Computed values

| compound | space group | case | functional | remark | result |
|---|---|---|---|---|---|
| Na3V6N11 | P4bm | -3% uniaxial strain along [100], other dimensions held | PBE0 | - | theoretical minimum vertical band gap 2.853 eV |
| Cr6 Nd1 Y1 | R3m, no. 160 | - | PBE | 4f levels left out | theoretical E_CBM − E_VBM over the mesh k-points only (may exceed the true Eg, taken as 0 if below 0.1 eV) 0.00 eV |